Crystal & Case & Functional & Remark & ¹⁷O C_Q [MHz] \\
\hline
non-crystalline In–Ga–Zn oxide with [In]:[Ga]:[Zn] = 1:3:6 & O atom (bonded to 1 Ga and 3 Zn; 3.36 Å from the defect) at interstitial H (charge -1; as a hydroxyl; nearest metals Zn at 2.5 Å, Ga at 2.5 Å, In at 2.6 Å, Zn at 2.6 Å and Zn at 2.9 Å) & LAK on r2SCAN geometries & such values missed their lab check; a learned potential made the glass; metals trap two of the electrons, and in HSE06 such forms are almost never as stable as charge +1; includes a lasting rearrangement of the glass; the sign means little, as η is near 1 & 1.69 \\